Li on Al's site in α-Al2O3 (R-3c) (charge -2) was studied in r2SCAN meta-GGA, where its interatomic separation r(Li-O) for the 3 O atoms closest to Li equals 1.92 Å, its Li–O bond-stretching stiffness for each of the 3 O atoms closest to Li equals 2.2 eV/Å², its interatomic distance r between Li and its 4th–6th closest O atoms equals 2.17 Å and its Li–O stretching force constant for the 4th to 6th nearest O atoms equals -0.6 eV/Å².
Within HSE06 hybrid DFT, Zn-site Li in ZnInGaO$_{4}$ (R3m) (modeled as ordered, charge state q = -1) is found to have a distance between Li and its nearest O neighbour of 1.99 Å, a bond-stretching force constant k between Li and its nearest O neighbor of 0.9 eV/Å², a distance from Li to each of its 2nd to 4th closest O neighbours of 2.02 Å, a radial force constant k$_{r}$ between Li and each of the 2nd to 4th closest neighbouring O atoms of 0.7 eV/Å², a separation between lithium and its 5th closest neighboring oxygen atom of 2.57 Å and a Li–O stretching force constant for the 5th nearest O atom of -0.9 eV/Å².
A Li interstitial in monoclinic HfO$_{2}$ (P2$_{1}$/c) (charge state +1) was studied in r2SCAN meta-GGA, where its separation between lithium and its 4th closest neighboring oxygen atom equals 2.09 Å, its Li–O stretching force constant for the 4th nearest O atom equals -0.2 eV/Å², its separation between lithium and its 5th closest neighboring oxygen atom equals 2.16 Å, its Li–O stretching force constant for the 5th nearest O atom equals -0.6 eV/Å², its distance between Li and its nearest Hf neighbour equals 2.41 Å and its bond-stretching force constant k between Li and its nearest Hf neighbor equals 5.9 eV/Å².
Within GGA-PBEsol, a Li interstitial in monoclinic Ga$_{2}$O$_{3}$ (charge state +1) is found to have a distance between Li and its nearest O neighbour of 1.75 Å, a bond-stretching force constant k between Li and its nearest O neighbor of 7.3 eV/Å², a lithium–oxygen separation for the 2nd to 3rd closest neighbouring oxygen atoms of 1.85 Å, a bond-stretching force constant between lithium and each of its 2nd to 3rd closest oxygen atoms of 3.8 eV/Å², a separation between lithium and its 4th closest neighboring oxygen atom of 2.27 Å and a Li–O stretching force constant for the 4th nearest O atom of -1.0 eV/Å².